Calculations on TaMn2Fe2Cd in C2 with HSE06 (remark: doubtful: it includes the strain energy of another functional's geometry) yield a mixing energy relative to TaFe4Cd and TaMn4Cd in the F-43m structure of 1.138 meV/atom.